DFT results

## In3GaP2Sb2 [C2], +3% biaxial strain in the (100) plane, other dimensions held
DFT-r2SCAN results
remark: without LO-TO splitting
top zone-centre optical mode: 301 cm⁻¹

## Mg2CdHg4S7 [R3m], +1.5% biaxial strain in the (0001) plane, other dimensions held
PET-MAD-S 1.6+D3(BJ) (machine-learned potential) results
remark: without LO-TO splitting
top zone-centre optical mode: 365 cm⁻¹

## TaWSe$_{3}$Te [#156], +3% shear, axes [0001] and [1-100]
rVV10 results
remark: without LO-TO splitting
top zone-centre optical mode: 273 cm⁻¹

## GaBNAs [#187]
DFT (LDA) results
remark: without LO-TO splitting
top zone-centre optical mode: 942 cm⁻¹